Computed values

| compound | space group | theory | result |
|---|---|---|---|
| CuFeOTe | P4/nmm | rev-vdW-DF2 | density 6.080 g/cm3; ⟨d$_{NN}$⟩ 2.287 Å; unit-cell edge length a 3.879 Å; c-axis length 9.547 Å; mean Te-site bond distance (CN = 4) 2.622 Å |
| CoPd$_{2}$Si$_{6}$ | P$\bar{3}$m1, #164 | DFT-PBE | density 5.414 g/cm3; ⟨d$_{NN}$⟩ 2.384 Å; unit-cell edge length a 3.929 Å; c-axis length 10.10 Å; mean Pd-site bond distance (CN = 8) 2.498 Å |